At the DFT (PBEsol) level, Au₃CaSr₂Si₆ [C2/m, monoclinic] shows a formation energy per atom of -0.39 eV per atom.
At the HSE06 hybrid DFT level, GaCuTeS [Cc, monoclinic] shows a formation energy per atom of -0.54 eV per atom.
According to r2SCAN meta-GGA, Mg2Cd2Se3S [P1] has a formation energy per atom of -1.09 eV per atom.
At the r2SCAN meta-GGA level, Pb₂Sb₂STe₄ [R3m, rhombohedral] (remark: doubtful: it includes the strain energy of another functional's geometry) shows a formation energy per atom of -0.27 eV per atom.
At the r2SCAN meta-GGA level, TaTl₂KSe₄ [I4̄2m, tetragonal] shows a formation energy per atom of -0.92 eV per atom.
According to OFR2, Cu₂Zr₂GeSiP₂ [P4̄m2, tetragonal] (remark: doubtful: it includes the strain energy of another functional's geometry) has a formation energy per atom of -0.75 eV per atom.
According to PET-OMAD-S (machine-learned potential), CdAgLaP₂ [P3m1, trigonal] has a formation energy per atom of -0.72 eV per atom.
At the DFT (PBEsol) level, TlScK₂I₆ [R3, rhombohedral] shows a formation energy per atom of -1.38 eV per atom.
At the PET-OMat-S (machine-learned potential) level, InAuS₂ [P4̄m2, tetragonal] shows a formation energy per atom of -0.29 eV per atom.
At the DFT (PBEsol) level, NbCsNa₂O₄ [I4̄2m, tetragonal] shows a formation energy per atom of -2.21 eV per atom.
At the TPSS level, HgBeS₂ [I4̄2d, tetragonal] shows a formation energy per atom of -0.57 eV per atom.
At the SevenNet-0+D3(BJ) (machine-learned potential) level, Sn₂CaBaO₆ [Imm2, orthorhombic] shows a formation energy per atom of -2.34 eV per atom.
When InCu2 (η, P63/mmc) is measured, the formation enthalpy is -24 kJ/mol. At the r2SCAN meta-GGA level, InCu₂ [Fd3̄m, cubic] shows a formation energy per atom of -0.03 eV per atom.
According to DFT-LDA, SnZnN₂ [R3̄m, rhombohedral] (remark: doubtful: it includes the strain energy of another functional's geometry) has a formation energy per atom of 0.01 eV per atom.
At the MACE-MPA-0 (machine-learned potential) level, YAgOSe [R-3m] shows a formation energy per atom of -1.94 eV per atom.
According to AM05, Hf3Si4C7 [R3m] (remark: doubtful: it includes the strain energy of another functional's geometry) has a formation energy per atom of -0.05 eV per atom.
According to PBEsol+D3(BJ), PbZnBa₂ [Fm3̄m, cubic] has a formation energy per atom of -0.42 eV per atom.
According to DFT (PBEsol), GaSbNP [P3m1] has a formation energy per atom of 0.12 eV per atom.
At the DFT (PBEsol) level, InGa3Al2Sb6 [Pmm2] shows a formation energy per atom of -0.10 eV per atom.
According to MACE-MPA-0 (machine-learned potential), TlHI2 [I4/mcm] has a formation energy per atom of -0.47 eV per atom.
According to r2SCAN meta-GGA, Zr2MgAl [Cmmm] has a formation energy per atom of -0.21 eV per atom.
According to r2SCAN+D3(BJ), Ba₂SiS₄ [Ama2, orthorhombic] has a formation energy per atom of -1.92 eV per atom.
At the SevenNet-0+D3(BJ) (machine-learned potential) level, Al₆N₅As [P31m, trigonal] shows a formation energy per atom of -1.14 eV per atom.
According to PET-OMat-S (machine-learned potential), Al₃Rh₄W [P4/mmm, tetragonal] has a formation energy per atom of -0.83 eV per atom.